Simulation summary

crystal & symmetry & functional & remark & formation energy from the elements [eV per atom] & experiment \\
\hline
InRu3Nb2 & P4/mmm, tetragonal & PET-MAD-S 1.6 (machine-learned potential) & - & -0.3 & - \\
AlHgSbTe & R3m, rhombohedral & DFT-PBEsol & - & -0.1 & - \\
CuRb5Sb2 & R-3m, rhombohedral & DFT (LDA) & doubtful: it includes the strain energy of another functional's geometry & -0.4 & - \\
Cd3Pt4Ga & I4/mmm & PET-OMAD-S (machine-learned potential) & - & -0.4 & - \\
LiYPdSi & F-43m & MACE-MPA-0 (machine-learned potential) & - & -0.7 & - \\
IrPtBaGe2 & I-4m2, tetragonal & optPBE-vdW & - & -0.7 & - \\
GeSbO2I & I4mm, tetragonal & DFT (LDA) & doubtful: it includes the strain energy of another functional's geometry & -1.3 & - \\
K2TeSe3 & Cc, monoclinic & DFT (r2SCAN) & doubtful: it relaxed to a cell whose proportions differ from the given one's by over 8% & -0.8 & - \\
MoRu4Al3 & P4/mmm & PET-OMat-S (machine-learned potential) & - & -0.6 & - \\
PbZrY & P4/nmm, tetragonal & SevenNet-0 (machine-learned potential) & - & -0.4 & - \\
CuInSe2 & R-3m, rhombohedral & DFT (r2SCAN) & - & -0.4 & CuInSe2 (I-42d): formation enthalpy -200 kJ/mol, or -0.52 eV/atom \\
BaPbO3 & C2/m & DFT (r2SCAN) & - & -1.8 & - \\
Bi5SbO8S & P1, triclinic & DFT (r2SCAN) & - & -1.2 & - \\
Lu5N4 & R-3m, rhombohedral & r²SCAN+D3(BJ) & - & -1.9 & - \\
hexagonal WSi2 & P6222, hexagonal & DFT-PBEsol & - & -0.4 & WSi2 (I4/mmm): formation enthalpy -22.2 kcal/mol (298 K, listed as formation energy) \\
Pt4LaIn & F-43m, cubic & hybrid DFT (HSE06) & doubtful: it includes the strain energy of another functional's geometry & -1.0 & - \\
GaCuAg2F6 & C2/m, monoclinic & hybrid DFT (HSE06) & doubtful: it relaxed to a cell whose proportions differ from the given one's by over 8% & -1.8 & - \\
Ti6In2O & P-3m1 & r²SCAN+D3(BJ) & - & -0.9 & - \\
Al7NP6 & I-4m2 & hybrid DFT (HSE06) & - & -0.7 & - \\
CdPt5 & P4/mmm, tetragonal & optB88-vdW & - & -0.1 & - \\
AuHgPd2Sc2 & Amm2, orthorhombic & MS-PBEl & - & -0.8 & - \\
Sc3GeSe2 & Immm, orthorhombic & DFT-PBEsol & - & -1.5 & - \\
CuRh2Si & P4/mmm, tetragonal & rSCAN & doubtful: it includes the strain energy of another functional's geometry & -0.5 & - \\
Al2Ga2PSb3 & R3m, rhombohedral & PET-MAD-S 1.6 (machine-learned potential) & - & -0.3 & - \\